Computed values

Ag7Hg2Cl11 (C2/m) by r2SCAN => computed band-gap energy 0.50 eV
AgFeOF2 (Pmma) by r²SCAN+U => computed band-gap energy 1.75 eV
Re5Os3Pd4 (R3m), spin-paired calculation by r2SCAN => computed band-gap energy 0.00 eV
BaZr(BO3)2 (barium zirconium borate) (P2_1/m) by HSE06 => computed band-gap energy 5.10 eV
MnTi4N5 (I4/m) by r2SCAN => computed band-gap energy 0.00 eV
Bi2Ge3Te6 (Cm) by r²SCAN+D4 => computed band-gap energy 0.47 eV [lab value: Bi2Ge3Te6 (R-3m): band gap 0.24 eV (0 K)]
Cu2MgS2 (I-42d) by HSE06 => computed band-gap energy 2.81 eV
KPb3BiO5 (P4/nmm) by r²SCAN+rVV10 => computed band-gap energy 0.86 eV